Computed values

Hf$_{2}$CN (010) surface (#59), 9.2 Å film
functional: PW91
remark: doubtful: it includes the strain energy of another functional's geometry
surface formation energy: 1.5 J/m²